Computed values

According to r2SCAN+rVV10, Cd₂SiS₄ [I4̄2m] has a shear elastic modulus of 15 GPa and a Young's modulus (Y) of 39 GPa.
According to r2SCAN+U, Au₂SrO₄ [I4₁/a] has a shear elastic modulus of 45 GPa and a Young's modulus (Y) of 119 GPa.
At the r2SCAN level, CoNbSi [Pnma] shows a shear elastic modulus of 141 GPa and a Young's modulus (Y) of 353 GPa.
According to r2SCAN, Ho2NiAl8 [P4/mmm] has a shear elastic modulus of 74 GPa and a Young's modulus (Y) of 176 GPa.